CuIn2Pd8(1 0 0) slab (space group C2/m), 6.7 Å film by DFT-PBEsol => surface energy 1.57 J m-2
Co5Pt2 (space group C2/m) by MACE-MPA-0 (machine-learned potential) => modulus of rigidity (Hill average) 107.9 GPa, isotropic Young's modulus in the Voigt–Reuss–Hill (VRH) scheme 279.2 GPa, polycrystalline Poisson's ratio ν (Hill average) 0.294, longitudinal sound speed in the polycrystalline material 5.328 km/s, polycrystalline shear wave velocity 2.878 km/s, ΘD (elastic) 412.4 K
YMnCo4 (space group F-43m), neutral Mn-on-Y antisite, 24-atom cell, from the pure elements by DFT-PBEsol => energy of formation 1.48 eV
chalcopyrite CuInS2 (space group I-42d), Se substituting for In, 1 in 8 by DFT-r2SCAN => total magnetization of the cell 0.997 Bohr magnetons, maximum spin magnetic moment on a single atom 0.173 Bohr magnetons
S5Sn4(0 0 1) slab (space group I4/m), 5.5 Å film by DFT-HSE06 => near-Fermi-level density of states (DOS, window half-width ≈ 0.2 eV) 0.309 states/eV per atom
Rh8Sn (space group I4/mmm) by DFT-PBEsol => near-Fermi-level density of states (DOS, window half-width ≈ 0.2 eV) 1.569 states/eV per atom
Au2BaGaSi (space group Cmme), point defect Pd_Au (4-fold site), 1 in 12 by DFT-PBEsol => near-Fermi-level density of states (DOS, window half-width ≈ 0.4 eV) 0.510 states/eV per atom
Ca5AuZn4 (space group P4/mmm), (110) surface, 10.2 Å film by r2SCAN+D3(BJ)-ATM => calculated energy band gap 0.00 eV